Computed values

NbTe4 [C2/c], Pb substituting for Nb, 1 in 6 | DFT (r2SCAN) (remark: doubtful: it includes the strain energy of another functional's geometry) | energy of substitution: 2.40 eV
InSbSe3 [Cmc2_1] | TM | electron effective mass: 0.26 mₑ
Mn2FeSn [F-43m] | PET-OMat-S (machine-learned potential) | wavenumber of the lowest-lying optical phonon at the Brillouin zone centre (negative if imaginary): 189.6 cm^-1
Mg6InBi5 [P-1], (010) surface, 6.5 Å film | DFT (PBEsol) | average distance from each atom to its closest neighbor: 2.913 Å | slab thickness between the outermost nuclei: 4.895 Å | shortest interatomic distance: 2.869 Å
ZnFePO5 [P-1] | DFT (r2SCAN) | cell parameter a: 5.448 Å | b-axis lattice constant: 5.450 Å | unit-cell edge length c: 7.002 Å
CrMo3C2N2 [P3m1], neutral molybdenum vacancy defect (Vac_Mo) (next to 6 C), relative to the pure elements, supercell of 32 atoms | DFT (r2SCAN) | formation energy: 4.13 eV
InCu3O2 [Cmce], (110) surface, 4.6 Å film | vdW-DF-cx (remark: doubtful: it includes the strain energy of another functional's geometry) | surface energy γ: 0.67 J/m2
Cu3TeS3F [R3m], Al substituting for Te, 1 in 4 | hybrid DFT (HSE06) | energy of substitution: -3.25 eV
Ru2Rh3Pt4 [C2/m], (100) surface, slab thickness = 5.5 Å | hybrid DFT (HSE06) | DOS near EF (about ±0.2 eV): 0.928 states/eV per atom
Ta3TiCo12 [Immm] | PET-OMat-S (machine-learned potential) | polycrystalline transverse sound velocity: 2.954 km s⁻¹ | Debye temperature from elastic wave velocities: 427.8 K
SrAu2SnSe4 [I222] | OFR2 (remark: doubtful: it includes the strain energy of another functional's geometry) | E_f: -0.68 eV/atom
Ca2MgCu4 [I4/mcm] | hybrid DFT (HSE06) | DOS near EF (about ±0.4 eV): 0.381 states/eV per atom
Ba4S3O [P-43m] | AM05 (remark: doubtful) | hole conductivity effective mass (directional harmonic mean): 2.406 mₑ
perovskite YTiO3 | DFT (r2SCAN) | calculated maximum gap around the Fermi energy: 3.175 eV | calculated energy separation between the highest filled and lowest empty states: 0.134 eV; vs experimental value: band gap = 1.0 eV (orthorhombic perovskite, Mott gap)
Ag4Zn3 [I4/mmm], (100) surface, 4.6 Å film | DFT (r2SCAN) | vacuum work function: 3.86 eV
LaPt4Ni [P6/mmm] | DFT (r2SCAN) | volume: 17.7 Å³ per atom